Simulation summary

crystal	space group	method	directional harmonic mean hole mass ⟨1/mh*⟩⁻¹ [m₀]
ordered Sc0.5Al0.5N	R-3m, #166	DFT (PBE)	0.478
GaB3N2P2	P3m1	DFT-LDA	0.958